Calculated properties

DFT-PBEsol gives chalcopyrite CuBS2 (under biaxial strain of -0.8% in the (100) plane) a V/N of 13.7 Å^3/atom.

DFT-HSE06 predicts that Ba5Mg (space group P-62m, no. 189) has a calculated energy gap of 0.00 eV.